Calculated properties

orthorhombic ZnSnO3 (zinc metastannate) [Amm2, no. 38] was studied in DFT (r2SCAN), where its electron effective mass equals 0.27 electron masses. tetragonal BaTi2SnO6 [P4/mmm, no. 123] was studied in rMS-RPBEl (remark: doubtful), where its electron effective mass equals 0.66 electron masses. rhombohedral CsHgN3O6 [R3, no. 146] (-3% biaxial strain parallel to (0001)) was studied in hybrid DFT (HSE06) (remark: doubtful: two programs disagree under PBEsol), where its electron effective mass equals 0.45 electron masses. tetragonal CaTeO4 (calcium tellurate) [I41/a, no. 88] was studied in DFT (r2SCAN), where its electron effective mass equals 0.46 electron masses. perovskite SrBiO3 was studied in DFT (r2SCAN), where its electron effective mass equals 0.37 electron masses. Within HISS, cubic PtN2 (platinum pernitride) [Pa-3, no. 205] (-0.8% biaxial strain parallel to (001)) (remark: doubtful) is found to have an electron effective mass of 0.62 electron masses. Within DFT (r2SCAN), tetragonal Ca5Se4Te [I4/m, no. 87] (remark: doubtful) is found to have an electron effective mass of 0.39 electron masses. Within r²SCAN+D3(BJ), triclinic C18H4Cl4As4S4 [P-1, no. 2] is found to have an electron effective mass of 2.91 electron masses.